First-principles data

With DFT-PBEsol, we obtain for CoPtNi4Al8 (space group P2/m) an atomic volume of 13.3 Å³/atom. With DFT-PBEsol, we obtain for K2Cu2STe (space group Amm2) an atomic volume of 30.6 Å³/atom.